Calculated properties

orthorhombic Sr2Au3P in Fmmm by DFT (r2SCAN) (remark: metallic, and in good metals electrons carry most of the heat) → ratio of bulk modulus to shear modulus 2.65, longitudinal wave velocity 3.26 km/s, transverse acoustic velocity 1.63 km/s, vm 1.83 km/s, ΘD 188 K, glass limit of κ_lat 0.43 W m⁻¹ K⁻¹
AsOF3 in P1 by r²SCAN+rVV10 shifted to the HSE06 gap → n (λ = 589 nm, E at 41° to b) 1.52, index of refraction at 589 nm for light polarized 30° from the c-axis 1.54, refractive index at 589 nm in a direction 10° from the a axis 1.59
BaSr3Zn8 in P3m1 by DFT (r2SCAN) → reflectance at 450 nm 58 %, reflectance at 550 nm 62 %, reflectance at 633 nm 64 %, reflectance at 650 nm 63 %
tetragonal CoFePaO6 in P42nm by r²SCAN+U → effective density of states in the valence band at room temperature 9.8e+19 cm⁻³, separation of the two highest valence bands in the VBM spin channel 0.00 eV, depth of the opposite-spin valence-band top below the VBM 0.16 eV
hexagonal Y10In3Te3 in P-62m by DFT (r2SCAN) → ΔEf -0.9 eV/atom
tetragonal Sr4Ag2N in I4/mmm by DFT (r2SCAN) → imaginary part of the interband dielectric function at 3 eV 6.9, imaginary part of the interband dielectric function at 5 eV 2.3
tetragonal SrCaCuO2Cl2 in I4mm by r²SCAN+U → ΔE_hull 7 meV per atom, theoretical density 4.12 g/cc
trigonal AgCuNiF6 in P-31c by r²SCAN+U → effective mass of holes in the a–b plane 7.3 m_0, m*h,∥c 3.4 m_0
pyrochlore Dy2Ru2O7 by DFT (r2SCAN) → G 97.7 GPa, modulus of elasticity 254 GPa, Poisson's coefficient ν 0.30, theoretical density 8.15 g/cc, incompressibility K 213 GPa, elastic anisotropy index Aᵁ 0.00
monoclinic Ag5Au4In in C2/m by DFT (r2SCAN) → electron occupation of the 4d subshell per silver atom 9.9, Ag 4d-band center vs. EF (occupied states) -4.77 eV, electron occupation of the 5d subshell per gold atom 9.8, Au 5d-band center vs. EF (occupied states) -4.48 eV, electron occupation of the 5s subshell per indium atom 1.4, In 5s-band center vs. EF (occupied states) -6.11 eV
cubic HfNbRu2 in Fm-3m by DFT (r2SCAN) → Ru magnetic moment 0.17 μ_B
tetragonal Cs4GaCl5 in I4 by r²SCAN+rVV10 → average electron effective mass 0.98 m_0
rhombohedral Bi3InS6 in R3m by r²SCAN+rVV10 → in-plane (ab) electron effective mass 0.18 m_0, electron effective mass along the c axis 13 m_0
triclinic C16H28N2NiO8 in P-1 by r²SCAN+rVV10 shifted to the HSE06 gap → optical absorption edge at 1 μm⁻¹ (direct transitions only) 5.41 eV, calculated blueshift of the absorption onset from the bandgap 1.18 eV, optical absorption edge at 10 μm⁻¹ (direct transitions only) 6.62 eV, coefficient of direct absorption for 589 nm light 0.00 per μm, limiting efficiency of a 0.5-micrometre-thick solar cell based on the direct absorption spectrum 0.0 %
trigonal SrHfWO6 in P-31c by DFT (r2SCAN) → shortest W–O distance 1.92 Å, shortest Hf–O distance 2.07 Å, shortest Sr–O distance 2.55 Å
tetragonal Ti2Pd9In in P4/mmm by DFT (r2SCAN) → reflectance at 450 nm 62 %, reflectance at 550 nm 65 %, reflectance at 633 nm 67 %, reflectance at 650 nm 67 %
hexagonal ZrTiCS in P-6m2 by DFT (r2SCAN) → reflectance at 450 nm 32 %, reflectance at 550 nm 44 %, reflectance at 633 nm 47 %, reflectance at 650 nm 48 %
cubic CuSn4S8 in F-43m by DFT (r2SCAN) → ratio of absorption cross-section to particle volume for a small sphere suspended in water at wavelengths of 400 to 700 nm 5.4 μm²/μm³, ratio of absorption cross-section to particle volume for a small sphere suspended in water at wavelengths of 700 to 1350 nm 2.0 μm²/μm³
triclinic C12H12CoN10O10S2 in P-1 by r²SCAN+rVV10 → calculated lowest direct bandgap 1.67 eV
ScV3Ru4 in P4/mmm by DFT (r2SCAN) → μ0M 0.15 T, spin polarisation P(EF) 57 %
cubic VWMn4 in F-43m by DFT (r2SCAN) → EFG Vzz (Mn) -2.90 ×10²¹ V/m², Mn-site field-gradient asymmetry parameter 0.03, magnitude of e²qQ/h at the Mn site 23.1 MHz, highest nuclear quadrupole resonance frequency of manganese 6.94 MHz
La3CoGa3Ge2 in P-62m by DFT (r2SCAN) → reflectance at 450 nm 57 %, reflectance at 550 nm 55 %, reflectance at 633 nm 56 %, reflectance at 650 nm 56 %
YMoB3 in P21/m by DFT (r2SCAN) → elastic stiffness constant C46 6.3 GPa
rhombohedral NaTlIBr in R3m by r²SCAN+rVV10 → ΔEf -1.2 eV/atom
orthorhombic La3Mg2Ag3In in Amm2 by DFT (r2SCAN) → EFG Vzz (Mg) 0.27 ×10²¹ V/m², Mg-site field-gradient asymmetry parameter 0.62, magnitude of e²qQ/h at the Mg site 1.32 MHz, highest nuclear quadrupole resonance frequency of magnesium 0.371 MHz, EFG Vzz (In) 4.83 ×10²¹ V/m², In-site field-gradient asymmetry parameter 0.21
tetragonal Pd9BiSb2 in P4/mmm by DFT (r2SCAN) → hyperbolic spectral bandwidth Δ(ħω) 0.00 eV, absorptive part ε2 of the interband dielectric function averaged from 800 to 2500 nm 24
tetragonal Sr2PdAgN in P4/mmm by DFT (r2SCAN) → ratio of absorption cross-section to particle volume for a small sphere suspended in water at wavelengths of 400 to 700 nm 23 μm²/μm³, ratio of absorption cross-section to particle volume for a small sphere suspended in water at wavelengths of 700 to 1350 nm 8.6 μm²/μm³
tetragonal Sc5Si2Bi in I4/mcm by DFT (r2SCAN) → Si magnetic moment -0.03 μ_B, Bi magnetic moment -0.05 μ_B
monoclinic Rb4AgAuSb2 in C2/m by r²SCAN+rVV10 → ΔE_hull 0.0 meV per atom, E_coh 2.51 eV/atom, theoretical density 5.06 g/cc, formation energy per atom including spin-orbit coupling -0.518 eV/atom
Sn4Bi in P21/c by r²SCAN+rVV10 → color coordinate L* 93, a* 1, b* 2, C*ab 2
tetragonal RhGa5 in I4/mcm by DFT (r2SCAN) → imaginary part of the interband dielectric function at 0.5 eV 61, imaginary part of the interband dielectric function at 0.75 eV 41, imaginary part of the interband dielectric function at 1 eV 29, imaginary part of the interband dielectric function at 1.25 eV 24, imaginary part of the interband dielectric function at 1.5 eV 26, imaginary part of the interband dielectric function at 2 eV 30
VMoTe4 in P-6m2 by r²SCAN+rVV10 → ΔEf -0.4 eV/atom